First-principles data

crystal	case	method	remark	result
HCOOH* decomposition to HCOO* + H* over Ir(111) in the presence of coadsorbed ethylcyclopentadienyl (EtCp) at 1.9 nm⁻²	periodic surface cell of 1.61 square nanometres	r2SCAN+rVV10//rev-vdW-DF2	the same calculation in rev-vdW-DF2 missed its lab check on clean surfaces' barriers	Ea from the adsorbed reactant 0.06 eV; reverse barrier height, Eb,rev, from products at infinite separation on the surface 0.82 eV
CHCHNH(ads) → CHCHN(ads) + H(ads) on CoSi2(110) with mixed Co/Si termination	-	r2SCAN+rVV10//rev-vdW-DF2	the same calculation in rev-vdW-DF2 missed its lab check	Ea from the adsorbed reactant 1.48 eV
H-transfer step from adsorbed CH2NCH to the Pt(111) surface, CH2NCH* → CHNCH* + H*	-	RPBE//rev-vdW-DF2	-	Ea from the adsorbed reactant 0.84 eV
reaction HI* → H* + I* on Ru(0001) precovered with 1.9 (EtCp) per nm²	periodic surface cell of 1.59 square nanometres	optB88-vdW//rev-vdW-DF2	the same calculation in rev-vdW-DF2 missed its lab check on clean surfaces' barriers	Ea from the adsorbed reactant 0.17 eV; reverse barrier height, Eb,rev, from products at infinite separation on the surface 2.48 eV
H-transfer step from adsorbed CHCHCHCHCHCHO to the Rh(100) surface, CHCHCHCHCHCHO* → CHCHCCHCHCHO* + H*	-	optB88-vdW//rev-vdW-DF2	the same calculation in rev-vdW-DF2 missed its lab check	Ea from the adsorbed reactant 0.60 eV
the reaction Si2H6* → SiH3SiH2* + H* on Si-terminated Mo3Si(110) precovered with 17.0 O per nm²	1.35 nm² cell	rev-vdW-DF2	this method missed its lab check on clean surfaces' barriers; the surface itself rearranges; the layer rearranges into a lower form than its reference; it may split as it lands; the layer has a lower arrangement that the search missed; the barrier may be too high, as the path starts above the reactants' lowest state; counts from the reactant's rearranged layer; the top may be too high, as its layer is in a higher form than the reactant's; the search may have missed a lower arrangement of the layer; may include a further rebuilding of the surface	Ea from the adsorbed reactant 4.24 eV
reaction SiHCl3* → SiCl3* + H* on Si-terminated PtSi(011) (axes b < a < c) precovered with 15.8 Si per nm²	periodic surface cell of 1.58 square nanometres	optB88-vdW//rev-vdW-DF2	the same calculation in rev-vdW-DF2 missed its lab check on clean surfaces' barriers; the saddle has no imaginary mode on a rigid slab; the search may have missed a lower arrangement of the layer	Ea from the adsorbed reactant 0.72 eV; transition-state energy referenced to the vapor-phase reactant 0.19 eV
MoO2Br2* → MoOBr2* + O* on Mo(321) precovered with 5.4 Al/nm²	periodic surface cell of 1.11 square nanometres	RPBE//rev-vdW-DF2	it may split as it lands	Ea from the adsorbed reactant 0.29 eV
the reaction CH3CH2C* → CH3CHC* + H* on Si-terminated Mo5Si3(110)	-	optB88-vdW//rev-vdW-DF2	the same calculation in rev-vdW-DF2 missed its lab check	Ea from the adsorbed reactant 0.54 eV
SiIOCH(CH3)2(ads) → SiOCH(CH3)2(ads) + I(ads) on C54-TiSi2(131) (Si/Ti termination, a < b < c)	-	r2SCAN+rVV10//rev-vdW-DF2	the same calculation in rev-vdW-DF2 missed its lab check	Ea from the adsorbed reactant 0.07 eV
reaction Hf(MeCp)2(NH)* → Hf(MeCp)2* + NH* on Hf/N-terminated HfN(100)	-	RPBE//rev-vdW-DF2	an adsorbate's ring lies on the surface, and has nearly left its metal; the barrier may be far too high, as the path may not begin at the reactant's lowest pose	Ea from the adsorbed reactant 1.95 eV
reaction Al(CH3)2Cl* → Al(CH3)2* + Cl* on Al-terminated γ-TiAl(110) precovered with 7.3 Br per nm²	periodic surface cell of 1.37 square nanometres	RPBE//rev-vdW-DF2	the surface itself rearranges; the layer has a lower arrangement that the search missed; may include a further rebuilding of the surface	Ea from the adsorbed reactant 0.56 eV